Simulation summary

Al4SbP3 (space group P-43m, #215) was studied in PET-MAD-S 1.6+D3(BJ) (machine-learned potential), where its formation energy equals -0.52 eV atom⁻¹. delafossite CuGaO2 was studied in PBEsol, where its formation energy equals -1.41 eV atom⁻¹. Within PBE, Cs4I3Br (space group Im-3m, #229) is found to have a formation energy of -2.00 eV atom⁻¹. SrAlGe (space group P-6m2) was studied in PET-OMat-S (machine-learned potential), where its formation energy equals -0.47 eV atom⁻¹. Ta2NbN3 (tantalum niobium nitride) (space group P-6m2, #187) was studied in r2SCAN (remark: doubtful: it includes the strain energy of another functional's geometry), where its formation energy equals -1.36 eV atom⁻¹. Within r2SCAN, CsZnCl3 (cesium zinc chloride) (space group Pm-3m, #221) is found to have a formation energy of -1.71 eV atom⁻¹. Sr2NBr (space group R-3m) was studied in WC, where its formation energy equals -1.68 eV atom⁻¹. Within LDA, PtNiSi4 (platinum nickel silicide) (space group R-3m, #166) (remark: doubtful: it includes the strain energy of another functional's geometry) is found to have a formation energy of -0.43 eV atom⁻¹.